DFT results

Q: What does r2SCAN on r2SCAN+rVV10 geometries give for reacted SiF4 (split into F3Si (on Hf and O) and F (on Hf)) on surface-fluorinated monoclinic HfO2(001) bearing 7.6 bridging fluorine atoms per square nanometer (coverage 0.95 per nm²) (remark: one of several forms of this termination; the surface is metastable, as it has a lower form; other products may be lower)?
A: The vacuum-level shift upon adsorption (vs. the adsorbate-free surface) is 0.28 eV.